Calculated properties

When Sb on Si's site next to interstitial Si in diamond cubic Si (space group Fd-3m) (charge 0, spin 1/2, about Cs symmetry, nucleus: Si with 4 Si at 2.30 to 2.36 Å, 3.69 Å from the atom with the most spin, mean of 2 alike) is calculated with DD-PBE0 on HSE06 geometries (remark: the isotropic part lacks core polarization), the isotropic ²⁹Si hyperfine coupling a is -34.3 MHz and the axial ²⁹Si hyperfine coupling b (A∥ = a + 2b) is -1.94 MHz.